formula, symmetry, case, functional, remark, result
"initially bare Ru(0001), after adsorbing 7.9 H per nm²", -, 0.76 nm² cell, rev-vdW-DF2//r2SCAN+rVV10, r2SCAN+rVV10 missed its lab check on level shifts, work function (WF) 5.26 eV; ΔΦ relative to the unmodified surface 0.03 eV
Ir(111) with an adlayer of C atoms, -, lateral cell area: 1.03 nm², rev-vdW-DF2, -, "work function Φ at 1.0 nm⁻² 5.78 eV; mean net charge per adsorbate from Bader analysis, coverage 1.0 per nm² -0.46 e; work function Φ at 3.9 nm⁻² 5.92 eV; mean net charge per adsorbate from Bader analysis, coverage 3.9 per nm² -0.44 e; work function Φ at 5.8 nm⁻² 6.02 eV; mean net charge per adsorbate from Bader analysis, coverage 5.8 per nm² -0.41 e"
cobalt monoaluminide, "Pm-3m, cubic", "freestanding 1.4-nm-thick (110)-oriented thin film, thickness of 7 atomic planes", DFT (PBEsol), this method missed its lab check on elements' work functions, WF 4.95 eV
molybdenum monophosphide, "P-6m2, hexagonal", "freestanding 1.11-nm-thick (0001)-oriented thin film, 7 atomic layers, Mo-terminated on both sides, ordered F adlayer of 5.5 atoms/nm² on the top surface", PBEsol on rescaled r2SCAN geometries, this method missed its lab check on elements' work functions, work function Φ averaged over both faces 4.40 eV
coherently strained Pd on Ru(0001), -, 3 ML, r2SCAN+rVV10, -, "work function (WF) 5.38 eV; minimum first-layer–substrate Ru distance 2.74 angstrom; Bader atomic charge averaged over the first layer -0.08 e; surface-layer spin moment per atom, magnitude, from Hirshfeld analysis 0.14 Bohr magnetons; surface-layer d-band centre with respect to the Fermi level -1.92 eV"
adsorbed N(CH3)3 on the Al/Sc-terminated (111) surface of Al3Sc, -, lateral cell area: 1.16 nm², rev-vdW-DF2, -, "work function Φ at 0.9 nm⁻² 3.68 eV; mean net charge per adsorbate from Bader analysis, coverage 0.9 per nm² -0.07 e; work function Φ at 1.7 nm⁻² 3.19 eV; mean net charge per adsorbate from Bader analysis, coverage 1.7 per nm² -0.09 e; work function Φ at 2.6 nm⁻² 2.84 eV; mean net charge per adsorbate from Bader analysis, coverage 2.6 per nm² -0.09 e"
"fluorine-modified NiSi(010) (initially bare, 14.2 adsorbed F/nm², Pnma indexing with b as the smallest lattice constant)", -, A = 1.13 nm² per surface cell, r2SCAN+rVV10, "a rebuilt layer, which a real surface needn't reach; the starting surface has a lower form", work function (WF) 6.31 eV; ΔΦ relative to the unmodified surface 1.52 eV
coherently strained Ir on Zn(0001), -, 2 ML, r2SCAN+rVV10, -, "work function (WF) 5.76 eV; minimum first-layer–substrate Zn distance 2.69 angstrom; Bader atomic charge averaged over the first layer -0.16 e; surface-layer spin moment per atom, magnitude, from Hirshfeld analysis 0.00 Bohr magnetons; surface-layer d-band centre with respect to the Fermi level -2.65 eV"
"adsorption layer of CH on the (210) facet of TiSi (silicon termination, cell edges b < c < a)", -, lateral cell area: 0.97 nm², rev-vdW-DF2, -, "work function Φ at 1.0 nm⁻² 4.55 eV; mean net charge per adsorbate from Bader analysis, coverage 1.0 per nm² -1.43 e; work function Φ at 4.1 nm⁻² 4.42 eV; mean net charge per adsorbate from Bader analysis, coverage 4.1 per nm² -1.43 e; work function Φ at 6.2 nm⁻² 4.25 eV; mean net charge per adsorbate from Bader analysis, coverage 6.2 per nm² -1.44 e"
titanium disilicide, "Fddd, orthorhombic", "isolated [001] nanowire with a diameter of 0.56 nm, made, axes chosen so that a < b < c, 15-atom Ti5Si10 repeat unit", PBEsol on rescaled r2SCAN geometries, this method missed its lab check on elements' work functions; partly reconstructed from the ideal cut, WF 4.25 eV
Rh, Fm-3m, "free-standing 0.44 nm thick (111) film, 2 atomic layers", RPBE on rescaled r2SCAN geometries, this method missed its lab check on elements' work functions; the relaxation wasn't fully converged, WF 4.99 eV
N(CH3)3 adsorbed on Ni(111), -, lateral cell area: 0.85 nm², rev-vdW-DF2, -, "work function Φ at 1.2 nm⁻² 4.01 eV; mean net charge per adsorbate from Bader analysis, coverage 1.2 per nm² 0.09 e; work function Φ at 2.4 nm⁻² 3.29 eV; mean net charge per adsorbate from Bader analysis, coverage 2.4 per nm² 0.03 e"
clean copper (111) surface, -, "inhibitor layer of trichloro(propyl)silane (bound by Si(nPr)Cl3 → SiC3H7Cl2* + Cl*), 1.48 nm² supercell, coverage of 0.7 molecules/nm²", r2SCAN+rVV10, -, surface work function 4.71 eV
MoSi2, I4/mmm, "free-standing 1.13 nm thick (110) film, 5 atomic layers, with 5.6 O atoms/nm² adsorbed in an ordered layer on the top face", r2SCAN meta-GGA, this method missed its lab check on elements' work functions, work function Φ averaged over both faces 4.34 eV
coherently strained Fe on Au(111), -, 3 ML, r2SCAN+rVV10, -, "work function (WF) 4.13 eV; minimum first-layer–substrate Au distance 2.68 angstrom; Bader atomic charge averaged over the first layer 0.35 e; surface-layer spin moment per atom, magnitude, from Hirshfeld analysis 3.16 Bohr magnetons; surface-layer d-band centre with respect to the Fermi level -1.27 eV"
tungsten silicide, "I4/mmm, tetragonal", "freestanding 1.36-nm-thick (110)-oriented thin film, thickness of 6 atomic planes", RPBE on rescaled r2SCAN geometries, this method missed its lab check on elements' work functions, WF 4.17 eV
adlayer of Cp on Mo(110), -, lateral cell area: 1.75 nm², rev-vdW-DF2, "a forced packing, past saturation", "work function Φ at 4.6 nm⁻² 3.91 eV; mean net charge per adsorbate from Bader analysis, coverage 4.6 per nm² -0.89 e"
clean cobalt (0001) surface, -, slab cell with a surface area of 1.47 nm², r2SCAN+rVV10, -, surface work function 5.10 eV
Al, Fm-3m, "free-standing 3.91 nm thick (111) film, 17 atomic layers", RPBE on rescaled r2SCAN geometries, this method missed its lab check on elements' work functions, WF 3.98 eV
CuAl2, I4/mcm, "free-standing 0.57 nm thick (110) film, 5 atomic layers, both faces Al-terminated and cut 1.35 Å above the next Al layer, with 4.9 H atoms/nm² adsorbed in an ordered layer on the top face", PBEsol on rescaled r2SCAN geometries, this method missed its lab check on elements' work functions, work function Φ averaged over both faces 4.45 eV
an adlayer of PF3 on Al/Rh-terminated RhAl(110), -, 1.01 nm² cell, rev-vdW-DF2, -, "work function Φ at 4.0 nm⁻² 5.25 eV; mean net charge per adsorbate from Bader analysis, coverage 4.0 per nm² 0.00 e; work function Φ at 4.9 nm⁻² 5.24 eV; mean net charge per adsorbate from Bader analysis, coverage 4.9 per nm² -0.02 e; work function Φ at 5.9 nm⁻² 5.18 eV; mean net charge per adsorbate from Bader analysis, coverage 5.9 per nm² -0.05 e"
adsorbed Al(CH3) on the Al/Ni-terminated (110) surface of NiAl, -, lateral cell area: 0.94 nm², rev-vdW-DF2, -, "work function Φ at 4.3 nm⁻² 4.22 eV; mean net charge per adsorbate from Bader analysis, coverage 4.3 per nm² 0.87 e; work function Φ at 5.3 nm⁻² 4.17 eV; mean net charge per adsorbate from Bader analysis, coverage 5.3 per nm² 0.88 e; work function Φ at 6.4 nm⁻² 4.16 eV; mean net charge per adsorbate from Bader analysis, coverage 6.4 per nm² 0.89 e"
one Pb atom on free-standing graphene with a six-atom hole (one ring) whose 6 rim atoms are replaced by N, -, "where it lands, in a periodic sheet of 66 atoms", r2SCAN+rVV10, -, electron work function at the surface on the atom's side 3.97 eV
AlIr, "Pm-3m, cubic", "freestanding 2.33-nm-thick (110)-oriented thin film, thickness of 11 atomic planes", PBEsol on rescaled r2SCAN geometries, this method missed its lab check on elements' work functions, WF 5.13 eV
"initially bare cubic TaN(100), after replacing 2.6 N per nm² by O", -, 0.77 nm² cell, RPBE//r2SCAN+rVV10, "a rebuilt layer, which a real surface needn't reach; r2SCAN+rVV10's magnetism here may be an artefact; the starting surface has a lower form", work function (WF) 4.56 eV; ΔΦ relative to the unmodified surface 1.62 eV
"adsorption layer of CHC on the (210) facet of HfSi (silicon termination, cell edges b < c < a)", -, lateral cell area: 1.07 nm², rev-vdW-DF2, -, "work function Φ at 3.7 nm⁻² 4.45 eV; mean net charge per adsorbate from Bader analysis, coverage 3.7 per nm² -2.00 e; work function Φ at 4.7 nm⁻² 4.44 eV; mean net charge per adsorbate from Bader analysis, coverage 4.7 per nm² -2.03 e; work function Φ at 5.6 nm⁻² 4.25 eV; mean net charge per adsorbate from Bader analysis, coverage 5.6 per nm² -1.70 e"
coherently strained Ni on Ir(100), -, 2 ML, r2SCAN+rVV10, -, "work function (WF) 4.77 eV; minimum first-layer–substrate Ir distance 2.60 angstrom; Bader atomic charge averaged over the first layer 0.13 e; surface-layer spin moment per atom, magnitude, from Hirshfeld analysis 0.89 Bohr magnetons; surface-layer d-band centre with respect to the Fermi level -1.52 eV"
cobalt disilicide, "Fm-3m, cubic", "freestanding 1.84-nm-thick (111)-oriented thin film, 18-atomic-layer slab, Si-terminated on both sides, unrelaxed spacing of 0.77 Å to the subsurface Co layer", RPBE on rescaled r2SCAN geometries, this method missed its lab check on elements' work functions, WF 5.00 eV
an adlayer of TaCp on Al-terminated Al3Ta(110), -, 1.86 nm² cell, rev-vdW-DF2, the program warned about an electronic state, "work function Φ at 3.8 nm⁻² 3.57 eV; mean net charge per adsorbate from Bader analysis, coverage 3.8 per nm² -0.23 e"
CO overlayer on δ-Ni2Si(100) with Ni termination (Miller indices for b < a < c), -, lateral cell area: 1.05 nm², rev-vdW-DF2, -, "work function Φ at 11.5 nm⁻² 5.70 eV; mean net charge per adsorbate from Bader analysis, coverage 11.5 per nm² -0.20 e"
metallic silver, "Fm-3m, cubic", "isolated [100] nanowire with a diameter of 1.55 nm, made, periodic cell containing 45 atoms", PBEsol on rescaled r2SCAN geometries, this method missed its lab check on elements' work functions, WF 4.31 eV
adlayer of NbCp on Si-terminated NbSi2(10-12), -, lateral cell area: 2.05 nm², rev-vdW-DF2, -, "work function Φ at 0.5 nm⁻² 4.51 eV; mean net charge per adsorbate from Bader analysis, coverage 0.5 per nm² 0.71 e; work function Φ at 1.0 nm⁻² 4.17 eV; mean net charge per adsorbate from Bader analysis, coverage 1.0 per nm² 0.68 e; work function Φ at 1.5 nm⁻² 4.07 eV; mean net charge per adsorbate from Bader analysis, coverage 1.5 per nm² 0.63 e"